{"compound": "B–F bond scission of BF* to B* + F* over Ir(100)", "method": "harmonic transition-state theory on r2SCAN+rVV10//rev-vdW-DF2", "remark": "the same calculation in rev-vdW-DF2 missed its lab check on barriers", "log₁₀ of the forward rate constant kf (s⁻¹) at 200 °C": -8.2, "log₁₀ of the forward rate constant kf (s⁻¹) at 300 °C": -4.6, "log₁₀ of the forward rate constant kf (s⁻¹) at 400 °C": -2.0, "log10 kb (s⁻¹ per site, unit coverages) at 300 °C": 5.0}
{"compound": "reaction Ru(hfac)2(CO)2* → Ru(hfac)2(CO)* + CO* on Ru(0001) precovered with 3.8 NH per nm²", "system": "1.59 nm² cell, hfac: hexafluoroacetylacetonate", "method": "harmonic transition-state theory on rev-vdW-DF2", "remark": "this method missed its lab check on clean surfaces' barriers; may be too fast, as any rise to the separated fragments isn't counted", "log₁₀ of the forward rate constant kf (s⁻¹) at 200 °C": 12.0, "log₁₀ of the forward rate constant kf (s⁻¹) at 300 °C": 12.2, "log₁₀ of the forward rate constant kf (s⁻¹) at 400 °C": 12.3}
{"compound": "reaction CH3CH2OH* + F* → CH3CH2O* + HF* on Rh(111) precovered with 9.9 F per nm²", "system": "1.01 nm² cell", "method": "harmonic transition-state theory on rev-vdW-DF2", "remark": "this method missed its lab check on clean surfaces' barriers", "log10 of the forward rate constant in s⁻¹ at 200 °C, per site at unit coverages": 6.1, "log10 of the forward rate constant in s⁻¹ at 300 °C, per site at unit coverages": 7.3, "log10 of the forward rate constant in s⁻¹ at 400 °C, per site at unit coverages": 8.1}
{"compound": "reaction Mo(cyclo[CCHCHCHCH])(Cp)* → Mo(Cp)* + cyclo[CCHCHCHCH]* on Mo(321)", "method": "harmonic transition-state theory on rev-vdW-DF2", "remark": "this method missed its lab check on barriers; an adsorbate's ring lies on the surface, and has nearly left its metal", "log₁₀ of the forward rate constant kf (s⁻¹) at 200 °C": 8.9, "log₁₀ of the forward rate constant kf (s⁻¹) at 300 °C": 9.6, "log₁₀ of the forward rate constant kf (s⁻¹) at 400 °C": 10.1}